compound & system & theory & remark & result \\
\hline
reaction of 1,3-cyclohexadiene (chd*) to cyclo[CH$_{2}$CHCHCHCHCH]* + H* on CO-covered Mo(110) with 10.7 CO per nm² & 1.12 nm² cell, chd: 1,3-cyclohexadiene & harmonic transition-state theory on r²SCAN+rVV10//rev-vdW-DF2 & the same calculation in rev-vdW-DF2 missed its lab check on clean surfaces' barriers; any barrier to entering the layer is left out; may be too fast, as any rise to the separated fragments isn't counted & common logarithm of the reaction probability per surface collision from the gas phase at 300 °C, layer blocking not included -0.2 \\
reaction ScCp3* → ScCp2* + (Cp)* on Al/Sc-terminated Al3Sc(111) precovered with 6.9 CH3 per nm² & 2.03 nm² of surface per periodic cell & harmonic transition-state theory on rev-vdW-DF2 & this method missed its lab check on clean surfaces' barriers; the surface itself rearranges; the layer rearranges into a higher form than its reference, and a lower one may exist; any barrier to entering the layer is left out; only an estimate, as no saddle converged; may be too fast, as any rise to the separated fragments isn't counted & common logarithm of the reaction probability per surface collision from the gas phase at 300 °C, layer blocking not included -7.5 \\
surface step Ru(acac)2(CO)$_{2}$* → Ru(acac)2(CO)* + CO* on a slab of Ru(0001) carrying 12.6 preadsorbed Si atoms per nm² & 1.59 nm² cell, acac: acetylacetonate & harmonic transition-state theory on r²SCAN+rVV10//rev-vdW-DF2 & the same calculation in rev-vdW-DF2 missed its lab check on clean surfaces' barriers; the layer has a lower arrangement that the search missed; the search may have missed a lower arrangement of the layer; DFT didn't follow the whole path; may be too fast, as any rise to the separated fragments isn't counted & log₁₀ of the surface reaction probability per collision from the gas phase at 300 °C -5.3 \\
the reaction Rh(MeCp)(chd)* → Rh(chd)* + (MeCp)* on Rh(211) precovered with 7.9 O per nm² & 1.78 nm² cell, chd: 1,3-cyclohexadiene & harmonic transition-state theory on optB88-vdW//rev-vdW-DF2 & the same calculation in rev-vdW-DF2 missed its lab check on clean surfaces' barriers; the layer rearranges into a higher form than its reference, and a lower one may exist; may be too fast, as any rise to the separated fragments isn't counted & common logarithm of the reaction probability per surface collision from the gas phase at 300 °C, layer blocking not included 0.0 \\
reaction chd* → cyclo[CH2CHCHCHCHCH]* + H* on Ir(111) precovered with 1.9 (EtCp) per nm² & 1.61 nm² cell, chd: 1,3-cyclohexadiene & harmonic transition-state theory on optB88-vdW//rev-vdW-DF2 & the same calculation in rev-vdW-DF2 missed its lab check on clean surfaces' barriers; any barrier to entering the layer is left out; may be too fast, as any rise to the separated fragments isn't counted & common logarithm of the reaction probability per surface collision from the gas phase at 300 °C, layer blocking not included 0.0 \\
elementary step WO$_{2}$Cl$_{2}$* → WOCl$_{2}$* + O* on Si-terminated WSi$_{2}$(112) (tetragonal phase) at an initial O* coverage of 12.1 nm⁻² & 1.24 nm² of surface per periodic cell & harmonic transition-state theory on rev-vdW-DF2 & this method missed its lab check on clean surfaces' barriers; the barrier may be far too high, as the path may not begin at the reactant's lowest pose; the surface itself rearranges; the layer rearranges into a higher form than its reference, and a lower one may exist; may include a further rebuilding of the surface; only an estimate, as no saddle converged; may be too fast, as any rise to the separated fragments isn't counted & common logarithm of the reaction probability per surface collision from the gas phase at 300 °C, layer blocking not included -0.5 \\
SiH$_{3}$N(CH$_{3}$)$_{2}$* ⟶ SiH$_{2}$N(CH$_{3}$)$_{2}$* + H* on a 17.7 nm⁻² Pt-precovered, Si-terminated PtSi(011) surface (b < a < c) & 1.58 nm² of surface per periodic cell & harmonic transition-state theory on r²SCAN+rVV10//rev-vdW-DF2 & the same calculation in rev-vdW-DF2 missed its lab check on clean surfaces' barriers; the saddle has no imaginary mode on a rigid slab; may be too fast, as any rise to the separated fragments isn't counted & log₁₀ of the surface reaction probability per collision from the gas phase at 300 °C 0.0 \\
reaction MoH2Cp2* → MoH2(cyclo[CCHCHCHCH])(Cp)* + H* on Si-terminated tetragonal MoSi2(112) precovered with 6.1 Cl per nm² & 1.65 nm² of surface per periodic cell & harmonic transition-state theory on r²SCAN+rVV10//rev-vdW-DF2 & the same calculation in rev-vdW-DF2 missed its lab check on clean surfaces' barriers; the surface itself rearranges; the layer rearranges into a higher form than its reference, and a lower one may exist; the search may have missed a lower arrangement of the layer; may include a further rebuilding of the surface; may be too fast, as any rise to the separated fragments isn't counted & common logarithm of the reaction probability per surface collision from the gas phase at 300 °C, layer blocking not included -11.8 \\